DFT results

MnFeCr4S8 (F-43m), -3% uniaxial strain parallel to [110]; GGA-PBE (remark: not the ground state); largest single-site spin moment (m_max): 4.155 μB
cubic BaF2 (Fm-3m), +1.6% uniaxial strain along [111]; GGA-PBE (remark: doubtful); lattice parameter along the a axis: 6.252 Å; mean distance to the closest neighbouring atom: 2.699 Å; shortest Ba–neighbor distance in the first coordination shell: 2.699 Å [experiment: unstrained BaF2 (fluorite type, Fm-3m): a = 6.187 Å]
Ag3AuCu2Sn2 (Amm2), under an applied pressure of 10 GPa; GGA-PBE; electronic density of states near the Fermi level (within about 0.2 eV): 0.260 states/eV per atom
Ni2AlGe (Fm-3m), on the lattice of Ni2MnGe; GGA-PBE; electronic density of states near the Fermi level (within about 0.2 eV): 0.335 states/eV per atom; average Fermi velocity: 7.232 10⁵ m/s; largest single-site spin moment (m_max): 0.000 μB
ScAuZr2O6 (I-42m); RPBE (remark: doubtful: it includes the strain energy of another functional's geometry); E_form: -2.42 eV per atom
TiHf2Si6 (C222), in the TiTa2Si6 lattice; GGA-PBE; electronic density of states near the Fermi level (within about 0.2 eV): 0.365 states/eV per atom
titanium(IV) sulfide (P-3m1); DFT-LDA; electronic density of states near the Fermi level (within about 0.2 eV): 0.206 states/eV per atom; average Fermi velocity: 3.545 10⁵ m/s
Ge4C (Imma); GFN1-xTB (tight binding); mean atomic volume: 19.5 Å³ per atom
manganese disulfide (Pnnm), +1.5% uniaxial strain parallel to [100]; GGA-PBEsol; lattice parameter along the a axis: 4.695 Å; cell length b: 5.475 Å; lattice constant c: 3.166 Å; density: 4.858 g/cm^3; mean distance to the closest neighbouring atom: 2.210 Å; shortest S–neighbor distance in the first coordination shell: 2.210 Å [experiment: unstrained MnS2 (hauerite, Pa-3): density = 3.46 g/cm³ (from specific gravity)]
InAuSb2 (P3m1); GGA-PBE (remark: without LO-TO splitting); highest Γ-point phonon frequency: 157 cm-1
Hf3CrN4 (Pm-3m); MACE-MPA-0 (machine-learned potential); lowest q = 0 optical phonon frequency ν_opt (minus sign if imaginary): 102.4 cm-1
Pt2IrNiSi4 (Pm), -1.5% uniaxial strain parallel to [001]; PET-MAD-S 1.6 (machine-learned potential); strain energy: 1.883 meV/atom; stress along the uniaxial loading direction (positive for tension): -2.852 GPa